When the reaction In-O-H* + GaMe3 → In-O-GaMe2* + CH4 (next cycle's ligand exchange; following O-H* + InMe3 → O-InMe2* + CH4 and then O-InMe2* + H2O → O-InMe(OH)* + CH4 and then O-InMe(OH)* + H2O → O-In(OH)2* + CH4; the grafted In is bonded to one O and one OH of the surface) on hydroxylated α-cristobalite SiO2(101) (single silanols, 4.9 OH/nm²) (1.63 nm² cell) is calculated with r2SCAN+rVV10 (remark: the starting surface has a lower form), the highest occupied level of the slab (before the step, relative to vacuum) is -7.62 eV, the lowest unoccupied level of the slab (before the step, relative to vacuum) is -2.60 eV, the highest occupied level of the slab (after the step, with any gaseous product gone, relative to vacuum) is -6.09 eV and the lowest unoccupied level of the slab (after the step, with any gaseous product gone, relative to vacuum) is -2.41 eV.
We ran r2SCAN+rVV10 on the etch step (*Si)SiF3 + Cl2(g) → *SiCl + SiClF3(g) (Cl2 breaking the last Si-Si back bond; once the site has reacted with 2 F2) on F/Si(111) at a coverage of one F on every top-layer Si atom (1.15 nm² cell) (remark: an adsorbed atom starts beneath the surface; its k-points omit Γ, so the gap may be too wide) and found that its highest occupied level of the slab (before the step, relative to vacuum) is -7.05 eV and its lowest unoccupied level of the slab (before the step, relative to vacuum) is -5.55 eV.
When the reaction N-GaMe2* + N2H4 → N-GaMe(NHNH2)* + CH4 (co-reactant's ligand exchange; following N-H* + GaMe3 → N-GaMe2* + CH4; the grafted Ga is bonded to one N and one NH2 of the surface) on NH2/NH-terminated β-Si3N4(0001) (6.0 and 6.0 nm⁻², respectively) (1.50 nm² cell) is calculated with r2SCAN+rVV10, the highest occupied level of the slab (before the step, relative to vacuum) is -4.62 eV, the lowest unoccupied level of the slab (before the step, relative to vacuum) is -0.79 eV, the highest occupied level of the slab (after the step, with any gaseous product gone, relative to vacuum) is -4.22 eV and the lowest unoccupied level of the slab (after the step, with any gaseous product gone, relative to vacuum) is -0.69 eV.
When the reaction O-HfCl3* + O → O-HfOCl2* + Cl (ligand's substitution by a radical; following O-H* + HfCl4 → O-HfCl3* + HCl; the grafted Hf is bonded to two O and one OH of the surface) on hydroxylated m-HfO2(-111) with 2.3 terminal and 2.3 bridging OH per nm² (1.31 nm² cell) is calculated with r2SCAN+rVV10, the highest occupied level of the slab (before the step, relative to vacuum) is -7.71 eV, the lowest unoccupied level of the slab (before the step, relative to vacuum) is -3.23 eV, the highest occupied level of the slab (after the step, with any gaseous product gone, relative to vacuum) is -7.68 eV and the lowest unoccupied level of the slab (after the step, with any gaseous product gone, relative to vacuum) is -6.43 eV.
When the etch step (*Ge)GeHF2 + H2O(g) → *GeH + GeHF2(OH)(g) (H2O breaking the last Ge-Ge back bond) on H/Ge(111) at a coverage of one H on every top-layer Ge atom (1.25 nm² cell) is calculated with r2SCAN+rVV10 (remark: its k-points omit Γ, so the gap may be too wide), the highest occupied level of the slab (before the step, relative to vacuum) is -5.08 eV, the lowest unoccupied level of the slab (before the step, relative to vacuum) is -3.60 eV and the highest occupied level of the slab (after the step, with any gaseous product gone, relative to vacuum) is -4.69 eV.
We ran r2SCAN+rVV10 on the etch step (*Si)SiCl3 + *Ge-Cl → *Si-*Ge + SiCl4(g), where the two that stay were already bonded before the step (SiCl4 leaving, with a neighbour's Cl; once the site has reacted with 2 HCl) on (2×1)-reconstructed Si0.5Ge0.5(100) surface with each dimer atom terminated by one chlorine atom (at the Si that starts bonded to Cl at 2.04, Cl at 2.04, Cl at 2.04 and Si at 2.38 Å, whose 2.38 Å bond breaks, 1.22 nm² cell) (remark: includes the strain of a crowded layer; its k-points omit Γ, so the gap may be too wide; one random arrangement of the alloy) and found that its highest occupied level of the slab (before the step, relative to vacuum) is -6.26 eV and its lowest unoccupied level of the slab (before the step, relative to vacuum) is -4.59 eV.